Calculated properties

Task: estimate the DFT (PBEsol) result for a single Mo adatom on one layer of pseudomorphic Cu on Rh(111) (remark: the same calculation in r2SCAN+rVV10 missed its lab check on metal adatoms; the adatom is metastable, as it's lower once it enters or rearranges the surface; it's partly embedded in the top layer; the added element's arrangement is assumed).
Answer: E_ads (vs. isolated atom, negative = bound) -4.322 eV

Q: What does rev-vdW-DF2 give for B2 on the Co/Si-terminated (100) surface of CoSi (remark: the surface itself rearranges)?
A: The net atoms-in-molecules (AIM) charge of the adsorbate is -1.71 e, the adsorption-induced work function change at a coverage of one adsorbate per 1.17 nm² is 0.10 eV and the highest-frequency harmonic mode of the adsorbate is 1069 cm⁻¹.

Q: What does DD-PBE0 on r²SCAN geometries give for an extra aluminum atom in amorphous hydrogenated silicon carbide (a-SiC:H) with H content of 42% (+3 charge state, Fermi level at the middle of the gap, averaged over supercells using the most stable site in each) (remark: not checked against measurements; the glass is a bond-switching model)?
A: The dissolution energy with respect to a free Al atom is 1.94 eV.

Q: What does r²SCAN+rVV10 give for the band of the rock of CH3 bonded to N (mixed with the rock of CH3 bonded to C; rock of CH2 bonded to C and N; the higher in wavenumber of 2 such; 3 modes per cell) at the reacting site after the step Hf(NEtMe)4 → Hf(NEtMe)3* + NEtMe* on clean p(2×2)-reconstructed Si(100) surface with asymmetric dimers (in-plane cell area of 1.2 nm²) (remark: not checked against measurements; this method's intensities are noisy on Si and Ge, and weak ones by twofold or more; the product may have lower forms)?
A: The infrared band strength per cell for out-of-plane polarisation is 5.7 km/mol.

Task: estimate the rev-vdW-DF2 result for H/Ir(100) (1.7 × 10¹⁴ H atoms/cm², lowest-energy position) (remark: the real surface reconstructs, unlike this one; not fully relaxed).
Answer: maximum relaxation distance of any host atom 0.03 Å and host-lattice strain energy 0.01 eV

Q: What does ωB97X-D3(BJ) give for gaseous MoF3Cl2⁺ (singlet, cation of: dichlorotrifluoromolybdenum)?
A: The E_ZPE is 0.296 eV, the lowest vibrational frequency in the harmonic approximation is 64 cm⁻¹ and the largest harmonic wavenumber is 800 cm⁻¹.

Task: estimate the scalar-relativistic MP2 result for the isolated neutral Ru–Cs diatomic system (lowest electronic state found, head-on collision, vs. center-of-mass energy) (remark: not checked against measurements).
Answer: internuclear separation at closest approach for E = 1 eV 1.969 Å, internuclear separation at closest approach for E = 3 eV 1.867 Å, internuclear separation at closest approach for E = 10 eV 1.693 Å, internuclear separation at closest approach for E = 30 eV 1.490 Å, internuclear separation at closest approach for E = 100 eV 1.225 Å and internuclear separation at closest approach for E = 300 eV 0.979 Å

Q: What does transition-state theory on optB88-vdW//r²SCAN+rVV10 give for bis(ethylcyclopentadienyl)ruthenium adsorbed on a full inhibitor layer of bis(dimethylamino)dimethylsilane (bound by SiMe2(NMe2)2 + H* → SiC4H12N* + C2H7N; 2.0 per nm²) on amorphous TiO₂ film surface with an areal OH density of 4.1/nm² (A = 1.46 nm² per cell) (remark: not checked against measurements; one patch of a glass that a learned potential made; with estimated vibrations)?
A: The Arrhenius activation energy of molecular desorption at 250 °C is 0.92 eV, the log10[k_des,mol (s⁻¹)] at 150 °C is 7.2, the log10[k_des,mol (s⁻¹)] at 250 °C is 9.3 and the log10[k_des,mol (s⁻¹)] at 350 °C is 10.8.

Q: What does DFT (r2SCAN) give for an O atom (neighbours In at 2.01 Å (which has 4 O), In at 2.13 Å (6 O), In at 2.23 Å (6 O); 2.6 Å from the defect) at an O vacancy (charge +1; the missing O was bonded to 4 In; nearest metals In at 2.2 Å, In at 2.3 Å, In at 2.3 Å, In at 2.4 Å and In at 3.6 Å) in a-InGaO (In:Ga = 3:1) (remark: not checked against measurements; a learned potential made the glass; it may ionize in a larger cell; this form is never the stable one in HSE06)?
A: The ¹⁷O a_iso is -40.6 MHz, the principal ¹⁷O HFCC (smallest in magnitude) is -33.2 MHz, the intermediate-magnitude principal value of the ¹⁷O hyperfine tensor is -33.9 MHz and the ¹⁷O hyperfine coupling A_zz (largest-magnitude principal value) is -54.8 MHz.

Task: estimate the a collision-limit estimate on r²SCAN-D4//PBE0-D3(BJ) with Lindemann falloff result for the gas-phase reaction SiCl3OCH3 → SiCl3O + CH3 (remark: not checked against measurements).
Answer: log10(k_max / s⁻¹) at 300 °C in 100 Pa N₂, with k_max an upper bound on the rate constant -15.6

Task: estimate the r²SCAN+rVV10 result for the band of the Hf-N stretch of N bonded to two C and Hf (mixed with the rock of CH3 bonded to C; the higher in wavenumber of 2 such; one mode per cell) at the reacting site after the step Ge-H* + Hf(NEtMe)4 → Ge-Hf(NEtMe)3* + HNEtMe on H-passivated Ge(100)-2×1 surface made up of H–Ge–Ge–H dimers (in-plane cell area of 1.3 nm²) (remark: the product may have lower forms).
Answer: mean internuclear distance r of the bonds taking part in the stretch 2.010 Å, longitudinal Cartesian force constant between the bonded atoms 19.7 eV/Å² and weight of the assigned motion in the band 26 %

Task: estimate the r²SCAN on r²SCAN+rVV10 geometries result for the reaction Si-H + NH3 → Si-NH2 + H2 of one molecule with one Si-H bond in hydrogenated amorphous silicon carbonitride (SiCN:H) with 21% H (modelled as Si46N32C26H28) (at one 1.49 Å bond picked for a low transition state, with the attacked Si bonded to 1 H and 3 N, and the leaving H to 1 Si) (remark: the same calculation in r2SCAN+rVV10 missed its lab check on reaction energies; the glass is a bond-switching model; this glass's gap and easiest reactions may be those of defects).
Answer: ΔE_rxn (vs. free molecule + empty glass, by-product removed to the gas phase, negative = favourable) -0.71 eV